Within LDA, orthorhombic K2Pt3Te4 in No. 69 (remark: doubtful: it relaxed to a cell whose proportions differ from the given one's by over 8%) is found to have a heat of formation of -0.55 eV/atom.